DFT results

1. C13H23BrO (P21): r2SCAN+rVV10 shifted to the HSE06 gap refractive index at 589 nm (at 22° from c) 1.63, refractive index at 589 nm (along b) 1.63, refractive index at 589 nm (at 15° from a) 1.69
2. ordered Li2Ge0.5Si0.5VO5 (P-4m2, #115): r2SCAN+U shifted to the HSE06 gap refractive index at 589 nm (across c) 1.79, refractive index at 589 nm (along c) 1.91
3. Tl2MnGeSe4 (I-42m, #121): r2SCAN+rVV10 shifted to the HSE06 gap refractive index at 589 nm (across c) 3.46, refractive index at 589 nm (along c) 3.61
4. ordered HfPtSn0.5Ge0.5 (Pm, #6): r2SCAN shifted to the HSE06 gap refractive index at 589 nm (at 6° from c) 4.87, refractive index at 589 nm (nearly perpendicular to the bc plane) 4.88, refractive index at 589 nm (along b) 4.90
5. ZnTi2Sn2O7 (C2/c): r2SCAN+rVV10 shifted to the HSE06 gap refractive index at 589 nm (at 53° from c) 2.09, refractive index at 589 nm (at 31° from a) 2.18, refractive index at 589 nm (along b) 2.22
6. TlPH2Se2 (C2/m, #12): r2SCAN+rVV10 shifted to the HSE06 gap refractive index at 589 nm (along b) 2.56, refractive index at 589 nm (at 50° from a) 2.67, refractive index at 589 nm (at 14° from c) 2.90
7. CaTiN2 (R-3m, #166): r2SCAN shifted to the HSE06 gap refractive index at 589 nm (across c) 4.16, refractive index at 589 nm (along c) 3.98
8. CuScTe2 (R3m, #160): r2SCAN+rVV10 shifted to the HSE06 gap refractive index at 589 nm (across c) 4.37, refractive index at 589 nm (along c) 3.76
9. SrAgP (I41md, #109): r2SCAN shifted to the HSE06 gap refractive index at 589 nm (across c) 3.64, refractive index at 589 nm (along c) 5.33
10. Mn4B2S6O25 (P-3, #147): r2SCAN+U shifted to the HSE06 gap refractive index at 589 nm (across c) 1.63, refractive index at 589 nm (along c) 1.65
11. LaSF (P-6m2, #187): r2SCAN shifted to the HSE06 gap refractive index at 589 nm (across c) 2.35, refractive index at 589 nm (along c) 2.42; vs measured: LaSF (P4/nmm): refractive index 2.06 (at 589 nm, middle principal value); LaSF (tetragonal, PbFCl type, P4/nmm): refractive index 2.06 (least principal value, immersion)
12. LaP3O9·3H2O (P-6, #174): r2SCAN shifted to the HSE06 gap refractive index at 589 nm (across c) 1.55, refractive index at 589 nm (along c) 1.60